When VCsOCl4 (C2, #5) is calculated with r2SCAN+D3(BJ)-ATM (remark: doubtful: it includes the strain energy of another functional's geometry), the ΔEf is -1.90 eV atom⁻¹.
We ran MACE-MPA-0 (machine-learned potential) on V5TiSb2 (P-4m2, #115) and found that its ΔEf is -0.21 eV atom⁻¹.